Formula & System & Functional & Result \\
\hline
gaseous AsMe2(hmds) & hmds: bis(trimethylsilyl)amido & PBE0-D3(BJ) & As-L bond length (L bound through C) 1.961 angstrom; As-L bond length (L bound through N) 1.877 angstrom; q(As) of the central atom, IAO 0.70 e; Bader partial charge on the As centre 1.11 e \\
gaseous As(tBu)Cl2 & - & PBE0-D3(BJ) & As-L bond length (L bound through C) 1.994 angstrom; As-L bond length (L bound through Cl) 2.186 angstrom; q(As) of the central atom, IAO 0.69 e; Bader partial charge on the As centre 1.15 e \\
gaseous As(tBu)⁻ & doublet, anion of: (tert-butyl)arsenic & ωB97X-D3(BJ) & distance from central As to ligand C 2.024 angstrom \\
gaseous AsMe2(OiPr) & - & PBE0-D3(BJ) & As-L bond length (L bound through C) 1.949 angstrom; As-L bond length (L bound through O) 1.805 angstrom; q(As) of the central atom, IAO 0.79 e; Bader partial charge on the As centre 1.19 e \\
gaseous As(iPr)Cl2⁺ & doublet, cation of: dichloro(isopropyl)arsine & ωB97X-D3(BJ) & distance from central As to ligand C 2.007 angstrom; distance from central As to ligand Cl 2.086 angstrom; smallest C–As–Cl bond angle 108 °; widest angle at arsenic between As–C and As–Cl bonds 110 °; θ(Cl–As–Cl) 106 ° \\
gaseous AsEt3 & - & PBE0-D3(BJ) & As-L bond length (L bound through C) 1.973 angstrom; q(As) of the central atom, IAO 0.51 e; Bader partial charge on the As centre 0.85 e \\
gaseous AsPhCl2 & - & PBE0-D3(BJ) & As-L bond length (L bound through C) 1.937 angstrom; As-L bond length (L bound through Cl) 2.185 angstrom; q(As) of the central atom, IAO 0.73 e; Bader partial charge on the As centre 1.23 e \\
gaseous As(iPr)Cl2⁻ & doublet, anion of: dichloro(isopropyl)arsine & ωB97X-D3(BJ) & distance from central As to ligand C 1.989 angstrom; min. As-Cl distance (centre to ligand) 2.465 angstrom; maximum centre-to-ligand As–Cl distance 2.494 angstrom; smallest C–As–Cl bond angle 88 °; widest angle at arsenic between As–C and As–Cl bonds 91 °; θ(Cl–As–Cl) 164 ° \\
gaseous AsMe3 & - & PBE0-D3(BJ) & As-L bond length (L bound through C) 1.963 angstrom; q(As) of the central atom, IAO 0.56 e; Bader partial charge on the As centre 0.91 e \\
gaseous AsEt3⁺ & doublet, cation of: triethylarsine & ωB97X-D3(BJ) & distance from central As to ligand C 1.925 angstrom; θ(C–As–C) 111 ° \\
gaseous As(vinyl)2 & name: divinylarsenic & ωB97X-D3(BJ) & distance from central As to ligand C 1.905 angstrom; θ(C–As–C) 98 ° \\